DFT results

* WC [P-6m2], added Sn atom, having taken the site of one C, which it pushed off: r2SCAN meta-GGA Bader charge of Sn -0.02 e, magnetic moment of Sn 0 μB, relaxation volume 26.6 Å³, shortest Sn-W distance 2.44 Å, shortest Sn-C distance 2.81 Å
* OH-terminated m-HfO2(-111) (terminal OH: 2.3 nm⁻², bridging OH: 2.3 nm⁻²), Sn atom (bonded to 4 N, and to O of the surface) of intact adsorbed Sn(NMe2)4, coverage 0.76 per nm²: r2SCAN on r2SCAN+rVV10 geometries (remark: at best metastable, as a reacted form is lower) Bader charge of Sn (ground state) 2.19 e, Bader charge of Sn (with the core hole, counting its charge) 2.37 e, adsorbate's gain of Bader electrons with the core hole (which overstates the charge transfer) 0.21
* zinc-blende InP [F-43m], Be on In's site next to Sn on In's site, charge 0, atom: Sn with 4 P at 2.53 to 2.55 Å, part of the defect: r2SCAN meta-GGA Bader charge of Sn (ground state) 1.00 e